* bare Pt(111), one impact of a neutral 4 eV Xe atom, incident at 45° from the normal, on a line that passes 0.94 Å from Pt at the top and 1.90 Å from Pt at the top, slab at 0 K: r²SCAN molecular dynamics (remark: the total energy wasn't well conserved; one trajectory, not a mean) maximum recoil energy of any Pt target atom 0.35 eV